First-principles data

PBEsol gives the CsHIF7 (100) surface (space group P-1, #2) (10.2 Å slab) an electron affinity of 3.1 eV. r²SCAN gives the (010) surface plane of zinc bismuth oxide (ZnBi2O4) (space group C2/m, #12) (3.4 Å slab) an electron affinity of 3.5 eV. HSE06 gives the (100) surface plane of hafnium tungsten sulfide (HfWS4) (space group P2_1, #4) (11.3 Å slab) (remark: doubtful) an electron affinity of 5.2 eV. PBEsol predicts that the TlYSSe (11-20) surface (space group P6_3mc, #186) (4.0 Å slab) has an electron affinity of 2.9 eV. HISS+SOC gives the (110) surface of Cs2RbScF6 (space group Fm-3m) (13.2 Å film) an electron affinity of 1.2 eV. PBEsol predicts that the (110) surface of RbIn4I5 (space group I4/m) (7.7 Å film) has an electron affinity of 2.9 eV. HSE12 predicts that the (110) surface of Ba2PoMnO6 (space group Fm-3m) (5.8 Å film) (remark: not the ground state) has an electron affinity of 2.8 eV. HSE06 gives substitutional Sb on the Se site (site 3 of 3) in a sheet of In4Se3S (1-in-12 replacement) (remark: doubtful) an electron affinity of 5.5 eV. PBEsol predicts that the (010) surface plane of potassium cadmium oxide (K2CdO2) (space group Pbcn, #60) (6.1 Å slab) (remark: doubtful: the cells may differ in a second way, such as a distortion that only some of them made, so their differences needn't come from the stated change) has an electron affinity of 1.9 eV. HISS gives the (110) surface plane of lead tin selenide (Pb3SnSe4) (space group P4/mmm, #123) (12.1 Å slab) an electron affinity of 3.2 eV. PBEsol gives the Ga4InPSb4 (11-20) surface (space group R3m, #160) (8.6 Å slab) an electron affinity of 4.0 eV. HSE03 predicts that the AlRbPH (11-20) surface (space group P6_3mc, #186) (9.9 Å slab) has an electron affinity of 1.5 eV. PBEsol+D3(BJ) predicts that the Bi2AgS3Cl (010) surface (space group P2_1/m, #11) (9.9 Å slab) has an electron affinity of 4.1 eV. HISS predicts that the (11-20) surface of TlCdSbBr6 (space group P312) (14.3 Å film) has an electron affinity of 3.3 eV. mBEEF predicts that a sheet of copper ruthenium bromide (CuRuBr6) (space group C2/m, #12) (2L) has an electron affinity of 6.4 eV. r2SCAN+rVV10 predicts that the MnBaP2Se8 (10-10) surface (space group P-3, #147) (15.8 Å slab) has an electron affinity of 5.8 eV. r2SCAN+D3(BJ)-ATM predicts that the AlZnNO (100) surface (space group Pca2_1, #29) (13.7 Å slab) has an electron affinity of 3.5 eV. vdW-DF2 gives a sheet of Ge3As2P (space group C2/m, #12) (1L) an electron affinity of 4.1 eV. r2SCAN+D3(BJ)-ATM+SOC predicts that a sheet of W2S3Te (space group Cm, #8) (2L) (remark: doubtful) has an electron affinity of 5.3 eV. r²SCAN gives a sheet of YHSe2 an electron affinity of 4.1 eV. PBEsol predicts that the (110) surface plane of sodium thallium bromide (Na2Tl3Br5) (space group C2/m, #12) (8.4 Å slab) has an electron affinity of 2.5 eV. SOGGA gives a (10-11) film of ZrGe2O6 (approximately 12 Å thick, indexed in the unit cell of the ordered structure) an electron affinity of 3.8 eV. r2SCAN+D4 predicts that the AlSiO3 (10-10) surface (space group P-31m, #162) (12.3 Å slab) has an electron affinity of 1.7 eV. r²SCAN predicts that the (11-20) surface plane of aluminum bismuth sulfide (AlBiS2) (space group R-3m, #166) (7.0 Å slab) has an electron affinity of 4.3 eV.